Simulation summary

Task: estimate the DFT-r2SCAN result for oxygen vacancy in amorphous Ga–Zn–O (Ga:Zn = 2:1) (structure 1, 168 atoms per cell) (remark: a learned potential made the glass; not checked against measurements).
Answer: mean energy over all O sites, relative to the most stable form found (charge +2, each only locally relaxed) 2.31 eV and standard deviation of the energy over all O sites (charge +2, each only locally relaxed) 0.92 eV

Q: What does DFT-r2SCAN give for a Zn atom (bonded to 5 O; 2.83 Å from the defect) at interstitial H (charge +1; as a hydroxyl; nearest metals In at 2.5 Å, In at 2.6 Å, Zn at 2.7 Å, In at 2.8 Å and Zn at 2.8 Å) in amorphous phase of In-Ga-Zn-O with 1:1:2 cation stoichiometry (remark: not checked against measurements; a learned potential made the glass; without the cell's charged background, about 0.2 eV higher per unit of positive charge; with the core hole its sign may differ)?
A: The initial-state Zn 1s binding-energy shift (relative to its element's mean in the defect-free film) is 0.03 eV and the initial-state Zn 1s binding-energy shift (relative to the same atom without the defect) is 0.23 eV.

Task: estimate the LAK on r2SCAN geometries result for an In atom (bonded to 6 O at 2.13 to 2.21 Å) in amorphous InGaZnO4 (defect-free, quenched sample 6) (remark: such values missed their lab check, which had only other elements; a learned potential made the glass).
Answer: quadrupole coupling C_Q of ¹¹⁵In 88 MHz

Q: What does ωB97M-V//r2SCAN+rVV10 give for a full inhibitor layer of benzotriazole (bound by benzotriazole + NH2* → C6H4N3* + NH3) on amorphous Si3N4 with 4.3 NH2 and 4.3 NH per nm² (1.16 nm² cell, 3.4 molecules per nm²) (remark: r2SCAN+rVV10 missed its lab check on layers' densities and losses; one patch of a glass that a learned potential made; the slab has a lower form)?
A: The mean reaction energy per molecule is -0.32 eV and the reaction energy of putting back the most weakly held molecule is -0.09 eV.